cleavage of the Si–N bond in the cluster model Si(OSiH3)3–NHSiH3 of silicon oxynitride by HF2⁻ and NH4⁺ in water, with 3 extra water molecules treated explicitly, 1 mol L⁻¹ preassembled etchant, via an associative pathway | ωB97M-V/SMD//B3LYP-D4 (remark: this method missed its lab check) | E_el(product complex) − E_el(separated reactants): -101.3 kJ mol⁻¹
breaking of the silicon–oxygen bond of Si(OSiH3)(OH)F-OSiH3, a cluster mimicking SiO2, by the F⁻ anion with the NH4⁺ cation in water, with 3 extra water molecules treated explicitly, 1 mol L⁻¹ preassembled etchant, via an associative pathway | ωB97M-V/SMD//B3LYP-D4 (remark: this method missed its lab check) | E_el(product complex) − E_el(separated reactants): -69.2 kJ mol⁻¹